Computed values

* monoclinic HfO2(001) on amorphous SiO2, O atom (bonded to 2 Hf at 1.89 to 2.03 Å with an angle of 113°; 4.5 Å from the defect's centre; 0.3 Å into the monoclinic HfO2 from the interface) at an O vacancy with added 2 H (charge 0; 0.3 Å into the amorphous SiO2 from the interface) in a stack: r²SCAN ΔSCF on HSE06 geometries (remark: atoms' shifts narrowly missed their lab check; one small model of the interface; atoms move off their sites) core-level O 1s binding-energy shift (relative to the mean line inside the monoclinic HfO2 without the defect) -0.61 eV